DFT results

We ran a fit to the RPA's screening (on r2SCAN's bands) on La3Bi5O8I4Cl4 (space group P4mm) and found that its range-separation parameter μ is 1.27 Å⁻¹.
We ran a fit to the RPA's screening (on r2SCAN's bands) on Sc2Te2Se (space group R-3m) and found that its range-separation parameter μ is 1.22 Å⁻¹.
We ran a fit to the RPA's screening (on r2SCAN's bands) on Al2Be3CdCu2Hg2Te10 (space group C2) and found that its range-separation parameter μ is 1.17 Å⁻¹.
When Nb2O7SiSr2 (space group Pmc2_1) is calculated with a fit to the RPA's screening (on r2SCAN's bands), the range-separation parameter μ is 1.35 Å⁻¹.
When alpha-GaLiO2 (space group R-3m) is calculated with a fit to the RPA's screening (on r2SCAN's bands), the range-separation parameter μ is 1.47 Å⁻¹.
We ran a fit to the RPA's screening (on r2SCAN's bands) on LaLuSe6Si2 (space group R3) and found that its range-separation parameter μ is 1.19 Å⁻¹.
When Hf2LaNaO6 (space group Pmn2_1) is calculated with a fit to the RPA's screening (on r2SCAN's bands), the range-separation parameter μ is 1.41 Å⁻¹.
When AgClKRbSe (space group P6_3mc) is calculated with a fit to the RPA's screening (on r2SCAN's bands), the range-separation parameter μ is 1.16 Å⁻¹.
When Zn3Be4O7 (space group P63) is calculated with a fit to the RPA's screening (on r2SCAN's bands), the range-separation parameter μ is 1.47 Å⁻¹.
When In3AlAs4 (space group P-43m) is calculated with a fit to the RPA's screening (on r2SCAN's bands), the range-separation parameter μ is 1.16 Å⁻¹.
We ran a fit to the RPA's screening (on r2SCAN's bands) on LuSn2NbO6 (space group R3) and found that its range-separation parameter μ is 1.24 Å⁻¹.
When Cd3O4Zn (space group Pmn2_1) is calculated with a fit to the RPA's screening (on r2SCAN's bands), the range-separation parameter μ is 1.28 Å⁻¹.